Calculated properties

crystal  theory  remark  log₁₀(doping limit/cm⁻³)
GaSe:Zn ([Zn] = 10^17.6 cm⁻³, growth temperature 800 °C, anion share 1)  VASP (PBEsol with hybrid band edges)  in holes, at the solubility limit  15.65